Q: What does r²SCAN+rVV10 give for Bi2VO5 (I4mm)?
A: The net spin moment is 0.00 μB/atom.

Task: estimate the r²SCAN+U result for Cs4InCrCl8 (Cmmm).
Answer: net spin moment 0.00 μB/atom

Q: What does r²SCAN+rVV10 give for GeAs (I4mm)?
A: The net spin moment is 0.00 μB/atom.

Q: What does r²SCAN+rVV10 give for ordered K0.5Na0.5LaO2 (Pmma)?
A: The net spin moment is 0.00 μB/atom.

Q: What does r²SCAN give for Co4P (P213)?
A: The net spin moment is 1.18 μB/atom.

Task: estimate the PBE result for BeBO3 (P2/c).
Answer: net spin moment 0.20 μB/atom

Task: estimate the r²SCAN+rVV10 result for CsRb2YBr6 (C2/c).
Answer: net spin moment 0.00 μB/atom

Task: estimate the r²SCAN+U result for BaLaBiNiO6 (I-4).
Answer: net spin moment 0.00 μB/atom

Task: estimate the r²SCAN+rVV10 result for palladium(II) disulfate (P21).
Answer: net spin moment 0.00 μB/atom

Q: What does r²SCAN give for La5As3Te (P63/mcm)?
A: The net spin moment is 0.27 μB/atom.

Q: What does PBE give for CsTa3O6(SeO3)2 (P-3m1)?
A: The net spin moment is 0.00 μB/atom.

Q: What does r²SCAN+D4 give for butter of arsenic (P212121)?
A: The net spin moment is 0.00 μB/atom.

Task: estimate the PBE result for orthorhombic barium lead oxide.
Answer: net spin moment 0.00 μB/atom

Task: estimate the r²SCAN result for Zr6Fe14Co8Zn (R3m).
Answer: net spin moment 1.52 μB/atom

Q: What does r²SCAN+U give for Rb13Fe4O17 (P-1)?
A: The net spin moment is 0.32 μB/atom.

Q: What does r²SCAN+U+rVV10 give for NaMnRuBr6 (P312)?
A: The net spin moment is 0.00 μB/atom.